Within PET-OMat-S (machine-learned potential), Pt3Co3Mo2CrTa3 (#2) is found to have a formation energy per atom of -0.3 eV per atom.

Within PET-OMat-S (machine-learned potential), Tl3CuAs2Se2 (#115) is found to have a wavenumber of the lowest-lying optical phonon at the Brillouin zone centre (negative if imaginary) of 25.71 1/cm, an average lattice thermal conductivity at room temperature of 2.781 W m⁻¹ K⁻¹, a lattice contribution to the thermal conductivity normal to the c axis at room temperature of 2.972 W m⁻¹ K⁻¹, a c-axis lattice thermal conductivity at room temperature of 2.398 W m⁻¹ K⁻¹ and a Tr(κL)/3 at room temperature with zero isotopic mass variance of 2.787 W m⁻¹ K⁻¹.

Within SevenNet-l3i5 (machine-learned potential), GaPt2Mg4Ge (#187) (remark: without LO-TO splitting) is found to have a highest-frequency Γ mode without LO–TO splitting of 292 1/cm.

Within r2SCAN, InScCaMg (#216) is found to have an intrinsic resistivity at 300 K of 26 μΩ·cm.

Within PBEsol, TaSnSe2 (P-6m2) is found to have an atomic volume of 23 Å^3/atom.

Zn3MgCd2Se6 (#1) was studied in LDA, where its CBM effective mass equals 0.09 m0.

Ga3BN2P2 (#115) was studied in r2SCAN, where its CBM effective mass equals 0.19 m0.

Within PBEsol, Ba3Hf2TiO9 (P-3m1) is found to have a B0 of 172 GPa.

Ba2Cl5 (Ibam) was studied in HSE06, where its computed energy band gap equals 0.0 eV.

GaAl3As3Bi (#25) was studied in r2SCAN (remark: without LO-TO splitting), where its highest-frequency Γ mode without LO–TO splitting equals 369 1/cm.

Within rMS-RPBEl, BaSrIn2 (P4/mmm) is found to have a formation energy per atom of -0.4 eV per atom.

Si2CGe (#186) was studied in LDA+SOC, where its density of states within about 0.2 eV of the Fermi energy equals 0.176 states/eV per atom.

HgCu2GeSe3Te (#8) was studied in r2SCAN+SOC, where its computed energy band gap equals 0.0 eV.

Within PBEsol, MgZn3O4 (P-43m) (at 2 GPa) is found to have an atomic volume of 12 Å^3/atom.

Ga3NPSb (#156) was studied in r2SCAN+D3(BJ), where its density of states within about 0.2 eV of the Fermi energy equals 0.145 states/eV per atom.

W2TaHfSi2 (#42) was studied in MACE-MPA-0 (machine-learned potential), where its wavenumber of the lowest-lying optical phonon at the Brillouin zone centre (negative if imaginary) equals 84.21 1/cm.